Computed values

(ethylcyclopentadienyl)(pyrrolyl)ruthenium adsorbed on a full inhibitor layer of acetic acid (bound by AcOH → C2H3O2* + ½ H2; 5.6 per nm²), less one molecule per cell, on TiN (100), bare (A = 1.78 nm², P = 10 Pa) was studied in transition-state theory on optB88-vdW//r2SCAN+rVV10 (remark: not checked against measurements; its electronic state is in doubt; with estimated vibrations), where its base-10 logarithm of the equilibrium fractional coverage of the intact adsorbate at 250 °C, without reactions equals -0.1. The reaction Mo(CO)6 → Mo(CO)5* + CO on amorphous HfO2 with 6.7 F per nm² (1.19 nm² cell) was studied in rev-vdW-DF2//r2SCAN+rVV10 (remark: not checked against measurements; one patch of a glass that a learned potential made; the slab has a lower form), where its reaction energy before product desorption, relative to the separated reactants equals 0.40 eV, its overall reaction energy, separated reactants to separated products equals 0.74 eV, its reaction energy between isolated reactants and isolated products, surface annealed equals 0.64 eV and its energy required to desorb the gaseous product equals 0.34 eV.